Simulation summary

formula; space group; case; functional; remark; result
reaction Rh(acac)(cod)* → Rh(acac)* + cod* on Rh(111) precovered with 5.1 H per nm²; -; 1.57 nm² cell, acac: acetylacetonate, cod: 1,5-cyclooctadiene; RPBE//rev-vdW-DF2; "only an estimate, as no saddle converged; the reactant is unbound in this method, so this means little"; forward barrier Ea,fwd, referenced to the adsorbed reactant 1.59 eV
2H-AlN; -; Ti substituting for Al complexed with Ge substituting for Al (Ti_Al–Ge_Al), charge +1, spin 1/2, about Cs symmetry, nucleus: Al with 4 N at 1.85 to 1.94 Å, 3.19 Å from the atom with the most spin, mean of 2 alike; PBEsol on HSE06 geometries; -; "²⁷Al CQ 5.49 MHz; N↑ − N↓ in the atom's Voronoi cell 0.008 electrons"
GaAlSb2; P-4m2; Mo substituting for Ga (Mo_Ga), ordered compound, μi set to the pure elements; rev-vdW-DF2 with HSE06 band edges; not checked against measurements; "ΔHf (EF = E_VBM + Eg/2) 3.26 eV; preferred defect charge q with the electron chemical potential at mid-gap 1 e"
W* on Si-terminated tetragonal WSi2(112) pre-covered with 4.8 CH nm⁻²; -; 1.24 nm² surface supercell; RPBE//rev-vdW-DF2; "the same calculation in rev-vdW-DF2 missed its lab check on clean surfaces; the layer rearranges into a higher form than its reference, and a lower one may exist"; "formation energy referenced to solid W 0.99 eV; change in adsorption energy relative to the clean surface (positive = weaker binding) -0.32 eV"
the reaction CH3CHCHC(CH3)O* → CH3CCHC(CH3)O* + H* on Al-terminated Ni2Al3(10-11); -; -; rev-vdW-DF2; -; "C–H distance in the transition state, breaking bond 1.89 Å; abs(ν_imag) at the TS, rigid slab 752 cm^-1; net Bader charge of the adsorbate at the transition state -3.28 e; E_ZPE(TS) − E_ZPE(IS) -0.25 eV"
unmodified RuO2 (110) surface; -; ordered monolayer of the amine C18H39N (R-NH2 → RNH2*, R = octadecyl), 2.55 molecules/nm², 1 per cell; BEEF-vdW on rev-vdW-DF2 geometries; "not checked against measurements; r2SCAN+rVV10's magnetism here may be an artefact; without spin, though the layer may be magnetic"; grafting energy per molecule from the vapour onto the ungrafted surface (favourable when negative) -2.74 eV
p(2×2) asymmetric-dimer reconstruction of clean Ge(100); -; "surface Ge atom (bonded to 3 Ge, and to Cl of the adsorbate; 0.4 Å below the adsorbate-free surface's top heavy atom) beside reacted GeCl4 (split into Cl2Ge (on Ge) and 2 × Cl (on Ge)), θ = 0.78 nm⁻²"; r²SCAN ΔSCF on r²SCAN+rVV10 geometries; "its lab check passed, but had no case like this; a 3p hole stands in for the 3d one; other products may be lower"; "Ge 3d5/2 core ionization energy (relative to the vacuum level of the surface with no adsorbate, calibrated using one experimental peak) 34.03 eV; ΔEB(Ge 3d5/2) relative to the substrate line 0.23 eV; ΔBE_initial(Ge 3d5/2) vs. substrate peak 0.05 eV; relaxation contribution to the Ge 3d5/2 chemical shift with respect to the substrate peak 0.18 eV"
amorphous In-Ga-Zn oxide (In:Ga:Zn = 1:4:1); -; metal atom (of those within 4 Å) whose 1s level changes most at interstitial H (charge +1); HSE06 ΔSCF on r²SCAN geometries; "not checked against measurements; a learned potential made the glass; without the cell's charged background, about 0.2 eV higher per unit of positive charge; some sites include a lasting rearrangement of the glass"; "Zn 2p binding energy minus its mean value in the defect-free film (minimum over 5 Zn sites) -0.27 eV; highest zinc 2p binding-energy shift among the 5 sites occupied by zinc, with that element's mean in the defect-free film taken as zero 0.99 eV"
bare silicon (001) surface with a 2×1 reconstruction; -; band of the Si-H stretch of SiH bonded to three Si (one mode per cell) at the reacting site after the step SnH4(g) → SnH3* + H* (at neighbouring atoms of two dimers in one row (bare Si and bare Ge)), 2.4 nm² supercell; rev-vdW-DF2; "not checked against measurements; the product may have lower forms"; IR band intensity per simulation cell (electric field along the surface normal) 11 km/mol
pristine titanium (0001) substrate; -; "C atom (in C2H5O; bonded to 2 H, O and C) of reacted EtOH (split into C2H5O (on Ti) and H (on Ti)), θ = 0.84 nm⁻²"; r²SCAN ΔSCF on r²SCAN+rVV10 geometries; "its lab check passed, but had no case like this; other products may be lower"; C 1s core-level binding energy relative to EF (calibrated against one experimental peak) 286.66 eV
fluorinated In2O3(111) (bixbyite) with 3.4 μ-F per nm²; -; recoil ejection of InF from the surface, collective outward-normal kick to InF including bridging ligands, 3 In-O, 2 In-F and 2 F-In surface bonds, In 1.50 Å below the highest atom, 1.78 nm² cell, 0 K; PBEsol on r²SCAN geometries; not checked against measurements; E_removal (neutral InF to infinite separation, unrelaxed) 9.56 eV
V_O with 2 N substituting for 2 adjacent O, near the amorphous HfO2/amorphous In2O3 interface; -; 0.0 Å into the a-HfO2 from interface 1; HSE; "one site in one model; involves a charge at which two N have bonded as N2 or its anion; its depth differs with its charge; this method missed its lab check"; A_iso(14N) of the atom with the highest spin population, q = +5 8.1 MHz
monoclinic HfO2; P21/c; La on Hf's site next to a vacancy of O, in its lowest form at each charge; r²SCAN; not checked against measurements; "lowest eigenvalue of the elastic dipole tensor in charge state -1, with the Fermi level at the VBM (positive for lattice expansion) 5.1 eV; middle eigenvalue of the elastic dipole tensor, charge state -1, EF at the valence band maximum (positive for lattice expansion) 14.2 eV; elastic dipole tensor, max. principal value (q = -1, EF at VBM, > 0 for expansion) 21.1 eV"
gaseous ClO2F; -; name: fluorodioxochlorine; binary-encounter-Bethe (BEB) theory on G0W0 levels//ωB97X-D3(BJ); not checked against measurements; "total electron-impact ionization cross section at 15 eV 0.179 Å²; total electron-impact ionization cross section at 20 eV 1.13 Å²; total electron-impact ionization cross section at 30 eV 3.19 Å²; total electron-impact ionization cross section at 50 eV 5.44 Å²; total electron-impact ionization cross section at 70 eV 6.35 Å²; total electron-impact ionization cross section at 100 eV 6.70 Å²"
Nb; Im-3m; Cl migration by the interstitial mechanism; RPBE on rescaled r²SCAN geometries; not checked against measurements; "classical energy barrier to three-dimensional migration (no ZPE) 0.96 eV; activation energy for three-dimensional migration including r2SCAN zero-point energy 0.94 eV"
silicon vacancy (V_Si) near the interface of SiO2 with (001)-oriented Si0.5Ge0.5 coherently strained to silicon; -; 0.9 Å into the Si0.5Ge0.5 from interface 1, at a site bonded to 1 Ge + 2 O + 1 Si; HSE; "one site in one model; the defect moves or rebonds away from this site; not converged with the cell's size; this method missed its lab check"; "0/-1 trap level above the Si0.5Ge0.5 valence band edge 0.62 eV; depth of the (0/-1) level below the Si0.5Ge0.5 conduction band minimum 0.12 eV; 0/-1 CTL referenced to the VBM of amorphous SiO2 4.61 eV; conduction band minimum of amorphous SiO2 minus the (0/-1) charge transition level 2.86 eV"